Calculated properties

Task: estimate the GGA-PBEsol result for AlN (wurtzite), Ca content 8.33% and Ge content 8.33% of cation sites (unstressed single-domain crystal, disorder represented by a single Al₄₀Ca₄Ge₄N₄₈ quasirandom cell) (remark: not checked against measurements).
Answer: piezoelectric constant e33 1.50 C/m², piezoelectric constant e31 -0.57 C/m², piezoelectric constant e15 -0.39 C/m² and piezoelectric constant e31,f of a clamped film -1.10 C/m²

Task: estimate the ωB97M-V//ωB97X-D3(BJ) result for the gas-phase dissociation HfCl3(NEt2)⁻ → HfCl3⁻ + NEt2 (remark: not checked against measurements).
Answer: dissociation energy at 0 K 3.52 eV

Task: estimate the rev-vdW-DF2 result for the reaction HI* → H* + I* on Sc/Si-terminated ScSi(010) (axes c < a < b) (remark: not checked against measurements; the program warned about an electronic state).
Answer: reaction energy (each species adsorbed separately) -2.41 eV

Q: What does transition-state theory on ωB97M-V//r2SCAN+rVV10 give for tetrakis(dimethylamido)hafnium adsorbed on a full inhibitor layer of acetic acid (bound by AcOH + OH* → C2H3O2* + H2O; 5.4 per nm²), less one molecule per cell, on amorphous Al₂O₃ with 7.2 OH/nm² (1.11 nm² supercell) (remark: not checked against measurements; one patch of a glass that a learned potential made; the reference layer relaxed to a lower form; the slab has a lower form; with estimated vibrations)?
A: The log10 of the rate constant of molecular desorption in s⁻¹ (150 °C) is 10.9.

Q: What does DD-RSH-CAM give for Gd on Hf's site in HfO2 (Pca21) (remark: this method missed its lab check; 4f levels left out)?
A: The transition level above valence band (+1/-1) is 1.39 eV and the transition level below conduction band (+1/-1) is 5.71 eV.

Q: What does r2SCAN+rVV10//rev-vdW-DF2 give for the conversion of adsorbed CH₂C(O)CHNCH and adsorbed oxygen into adsorbed CH₂C(O)CHNC and adsorbed OH on Cu(111) (remark: not checked against measurements)?
A: The reaction energy (each species adsorbed separately) is -0.55 eV.

Task: estimate the a mean-field microkinetic model on optB88-vdW//rev-vdW-DF2 (worse than guessing on published processes) result for Rh growth on the Rh(111) surface by thermal ALD with Rh(acac)3/O₂/CH₃OH cycles (doses: 10 Pa for 2 s then 100 Pa for 10 s then 100 Pa for 10 s, with 5 s purges, acac: acetylacetonate) (remark: this model missed its lab check; the model has no sink for the precursor's carbon, so any that stays limits growth; self-limited growth).
Answer: net Rh growth per cycle (200 °C) 0.17 atoms/nm², net Rh growth per cycle (300 °C) 0.70 atoms/nm² and net Rh growth per cycle (400 °C) 0.51 atoms/nm²

Q: What does binary-encounter-Bethe (BEB) theory on Hartree-Fock orbitals with an ωB97M-V threshold give for gaseous Sn(NMe2)2 (name: bis(dimethylamido)tin) (remark: not checked against measurements)?
A: The peak total electron-impact ionization cross section is 20.0 Å² and the electron energy at the peak of the ionization cross section is 70 eV.

Task: estimate the PBE0-D3(BJ)//ωB97X-D3(BJ) result for the gas-phase dissociative ionization e⁻ + allyl → CH2=C=CH2⁺ + H + 2 e⁻ (parent molecule: allyl radical) (remark: not checked against measurements).
Answer: thermochemical threshold energy at 0 K 11.88 eV

Task: estimate the PBEsol ΔSCF on r2SCAN+rVV10 geometries result for an O atom (in a molecule with no bond to the surface; bonded to H and C; donating an H bond to O) of intact adsorbed tBuCOOH on amorphous SiO₂ with 4.1 OH groups/nm² (θ = 0.69 nm⁻²) (remark: not checked against measurements; one small patch, and a learned potential made the glass; the surface is metastable, as it has a lower form).
Answer: core-level O 1s binding-energy shift (relative to O bonded to H and C in gaseous tBuCOOH) -0.43 eV

Task: estimate the r²SCAN result for an N dangling bond (backed by two Si and one Ga) near the interface of Si₃N₄ on the polar faces of GaN (1.1 Å into the amorphous Si3N4 from interface 1, the Ga face, (0001), of GaN against Si3N4, total charge 0, reaction: N-H + H′2 → N-H′ + HH′) (remark: one path at one site in one model; not checked against measurements).
Answer: energy of the initial state relative to the neutral passivated site alone and H2 in the gas 0.82 eV, energy of the transition state relative to the neutral passivated site alone and H2 in the gas 3.78 eV and energy of the final state relative to the neutral passivated site alone and H2 in the gas 0.82 eV

Q: What does ωB97M-V//ωB97X-D3(BJ) give for the gas-phase dissociation W(OMe)3⁺ → W(OMe)2 + OCH3⁺ (rearranged) (remark: not checked against measurements; a ground state's spin is unsure)?
A: The dissociation energy at 0 K is 5.24 eV.

Task: estimate the HSE06 (partly with r2SCAN force constants) + T-matrix and Boltzmann transport result for the point defect Ba_{Al} in wurtzite aluminum nitride (P6₃mc) (charge state -1, free-carrier scattering neglected, defect concentration 1 × 10²⁰ cm⁻³, directionally averaged) (remark: the same calculation in r2SCAN missed its lab check on dopants that give free carriers; the defect's scattering is probably a little low; from a small supercell, whose images affect the defect strongly).
Answer: reduction of the lattice thermal conductivity at 300 K 71 % and added thermal resistivity at 300 K 7.1 m K/kW

Task: estimate the HSE06 on r2SCAN+rVV10 geometries result for polar orthorhombic (Pca21) HfO2 with Ni on 6.25% of the cation sites and compensating vacancies on 3.12% of the O sites (stress-free, one quasi-random Hf30Ni2O62 cell, lowest unconstrained path found for polarization reversal in 32 formula units) (remark: an electronic state is unsure).
Answer: calculated band gap (at the transition state) 4.21 eV

Task: estimate the r²SCAN result for V_O–H complex with a single H in low-density a-InGaZnO₄ (density 5.24 g/cm³) (H bound to a pair of In atoms at distances of 1.80 and 2.22 Å, q = +1, no O closer to H than the one at 2.63 Å) (remark: a learned potential made the glass; this method's wavenumbers just missed their lab check).
Answer: highest harmonic wavenumber of H 1511 cm-1 and Bader charge of H -0.46 e

Task: estimate the transition-state theory on r2SCAN+rVV10 result for the reaction O-[C3H9Si]* + Ru(EtCp)2 → O-Ru(EtCp)* + [C3H9Si]EtCp (Ru(EtCp)2 = bis(ethylcyclopentadienyl)ruthenium) at a full inhibitor layer of (dimethylamino)trimethylsilane (bound by SiMe3(NMe2) + H* → SiC3H9* + C2H7N; 3.0 per nm²) on hydroxylated m-ZrO₂(-111) slab carrying 4.5 bridging OH per nm² (A = 1.33 nm², P = 10 Pa) (remark: not checked against measurements; from a constrained structure, not a true saddle; the final products' energy is unknown; with estimated vibrations).
Answer: log10 of the net rate per site in s⁻¹, ignoring competing reactions (150 °C) -71.7, log10 of the net rate per site in s⁻¹, ignoring competing reactions (250 °C) -58.4 and log10 of the net rate per site in s⁻¹, ignoring competing reactions (350 °C) -49.3